According to PBE, β-gallia [C2/m, monoclinic] has a minimum interatomic distance of 1.860 angstrom.

According to revPBE+D3(BJ), neutral antisite Cd on the Pb sublattice in CdI$_4$Pb [P3m1] (24-atom cell) has a computed largest eigenvalue gap in the neighborhood of the Fermi level of 2.013 eV and a computed energy gap between occupied and unoccupied states of 2.013 eV.

According to LDA, PtCu$_{3}$ [Pm-3m, cubic] has a volume per atom of 11.9 Å3/atom.

According to LDA, a 2D sheet of MoNbSe$_{4}$ [Cm, monoclinic] (2 monolayers) has a work function of 5.81 eV.

At the MACE-MPA-0 (machine-learned potential) level, substitutional zinc on the aluminum site (Zn$_\text{Al}$) (site 3 of 3) in Al$_{7}$Te$_{10}$ [R32, rhombohedral] (1 in every 14 substituted) shows a substitutional energy of 0.20 eV.

At the HSE06@PBE level, the (100) facet of ordered SnS$_{0.5}$Se$_{0.5}$ [Pmn2$_{1}$, orthorhombic] (8.2 Å thick) shows an ionisation energy of 5.45 eV.

According to r²SCAN, neutral zinc on the magnesium site (Zn$_\text{Mg}$) in Zn$_{2}$MgO$_{3}$ [Imm2, orthorhombic] (in-plane biaxial strain of +1%, (100) orientation (pseudocubic {110}), 30-atom simulation cell, elemental phases as reference) (remark: doubtful: it includes the strain energy of another functional's geometry) has an energy of formation of 2.49 eV.

In experiments on bulk InP (F-43m), the band gap is 1.3 eV (300 K). At the PBE level, the (110) facet of zinc blende indium monophosphide [F-43m, cubic] (8.3 Å thick) shows a computed min. direct gap of 1.516 eV.

According to LDA, the (11-20) facet of PdCo [R-3m, rhombohedral] (8.0 Å thick) (remark: doubtful: it includes the strain energy of another functional's geometry) has a surface formation energy of 2.45 J m-2.

According to PBE+D3(BJ), a 2D sheet of SnPbO$_{2}$ [P4/nmm, tetragonal] (5 monolayers) has a computed min. direct gap of 1.605 eV.

At the PBE level, the (10-10) facet of delafossite copper indium oxide (3.9 Å thick) shows a surface formation energy of 1.14 J m-2.

According to r²SCAN, B substituting for Si (site 1 of 2) in HfSiO4 [P21] (1 in 4) has a net magnetic moment of the simulation cell (spin only) of 1 μ_B and a highest spin magnetic moment among all atomic sites of 0.325 μ_B.

According to PET-OMAD-S (machine-learned potential), the (11-20) facet of ordered Sn$_{0.25}$Si$_{0.75}$C [P3m1, trigonal] (6.4 Å thick) has a surface formation energy of 2.11 J m-2.

In experiments on SiO2 (phase not stated), the mean surface energy is 0.287 J/m² (surface free energy in vacuo). At the MACE-MPA-0 (machine-learned potential) level, the (110) facet of stishovite (silicon(IV) oxide) [P4$_{2}$/mnm, tetragonal] (14.8 Å thick) shows a surface formation energy of 1.02 J m-2.

According to PBE, Ta$_{2}$BP [R-3m, rhombohedral] (remark: doubtful: it includes the strain energy of another functional's geometry) has a formation energy per atom of -0.64 eV per atom.

At the PBE level, a 2D sheet of GeSb$_{2}$Se$_{2}$Te$_{2}$ (remark: doubtful) shows an electron affinity χ of 5.39 eV.

At the PBE level, substitutional mercury on the gallium site (Hg$_\text{Ga}$) in GaSb (gallium(III) antimonide) [R3m, rhombohedral] ((111)-oriented, in-plane biaxial strain of -1.5%, 1 of 16 sites doped) shows a lattice constant a of 4.328 angstrom, a c-axis lattice parameter of 10.90 angstrom, a ⟨d$_{NN}$⟩ (dopant site, 4-fold coordination) of 2.764 angstrom and a relative change in mean atomic volume of 0.496 %.

According to PBE, ZnNiMn$_{2}$ [P4/mmm, tetragonal] has a magnetic moment per atom of 1.83 μ_B/atom.

According to PBE, the (10-10) facet of Ni$_{2}$Pd [P-3m1, trigonal] (6.9 Å thick) has a mean nearest-neighbor separation of 2.453 angstrom, a slab thickness between the outermost nuclei of 5.442 angstrom and a minimum interatomic distance of 2.381 angstrom.

At the LDA level, a (11-20) film of LiPt (about 8 Å thick, with In for the outermost Li) shows a N(E) within ~0.2 eV of E$_{F}$ of 0.529 states/eV per atom.

According to PBE+D3(BJ), VMoS$_{4}$ [Pmmn, orthorhombic] (remark: doubtful) has a N(E) within ~0.4 eV of E$_{F}$ of 0.461 states/eV per atom.

According to r²SCAN, substitutional antimony on the selenium site (Sb$_\text{Se}$) in wurtzite cadmium(II) selenide [P6$_{3}$mc, hexagonal] (5.56% Sb-doped) has a lattice constant a of 4.343 angstrom, a c-axis lattice parameter of 7.156 angstrom, a ⟨d$_{NN}$⟩ (dopant site, 4-fold coordination) of 2.758 angstrom and a relative change in mean atomic volume of 0.968 %.

According to GFN1-xTB (tight binding), VWMo$_{2}$S$_{8}$ [Pmm2, orthorhombic] (remark: doubtful: it relaxed to a cell whose proportions differ from the given one's by over 8%) has a K$_{0}$ of 51 GPa.

At the PBEsol level, a neutral Ga vacancy in Be4ReGa [F-43m] (24-atom cell) shows a N(E) within ~0.4 eV of E$_{F}$ of 0.402 states/eV per atom.

At the PBEsol level, Pb$_{2}$Ca$_{6}$NSe [Fm-3m, cubic] (remark: doubtful) shows a N(E) within ~0.4 eV of E$_{F}$ of 0.350 states/eV per atom.

Experimentally, bulk AlAs (zincblende, F-43m) has a smallest direct gap of 3.14 eV (300 K, transmission). According to HSE06, the (110) facet of B3 aluminium arsenide (8.1 Å thick) has a computed min. direct gap of 2.395 eV.

At the PBE level, Pt$_{2}$S$_{2}$SeTe [Cm, monoclinic] (remark: doubtful: it includes the strain energy of another functional's geometry) shows a formation energy per atom of -0.22 eV per atom.

At the LDA level, a neutral Si vacancy in SiGe [Iba2] (32-atom cell, Si-rich) (remark: doubtful: it includes the strain energy of another functional's geometry) shows an energy of formation of 1.34 eV.

At the PBE level, a neutral missing zinc atom (v$_\text{Zn}$) (site 4 of 7) in ordered Mg$_{0.125}$Zn$_{0.875}$O [P3m1, trigonal] (periodic cell with 48 atoms) (remark: doubtful: the moment doesn't fit the electron count, so bands are partly filled on this k-mesh) shows a computed largest eigenvalue gap in the neighborhood of the Fermi level of 0.859 eV and a computed energy gap between occupied and unoccupied states of 0.000 eV.

At the PBEsol level, SnAl$_{3}$Y$_{2}$Si [Cm, monoclinic] shows a lattice constant a of 10.40 angstrom, a lattice constant b of 4.104 angstrom and a c-axis lattice parameter of 6.793 angstrom.

Measurements on Na (P63/mmc) find a = 3.767, c = 6.154 Å (α). At the PBEsol level, hcp elemental sodium (remark: doubtful) shows a lattice constant a of 3.658 angstrom, a c-axis lattice parameter of 6.129 angstrom, a mean nearest-neighbor separation of 3.658 angstrom and a minimum interatomic distance of 3.658 angstrom.

At the LDA level, B substituting for Si (site 2 of 2) in alpha-Si3N4 [P31c] (1 in 12) (remark: doubtful) shows a net magnetic moment of the simulation cell (spin only) of 0.335 μ_B and a highest spin magnetic moment among all atomic sites of 0.045 μ_B.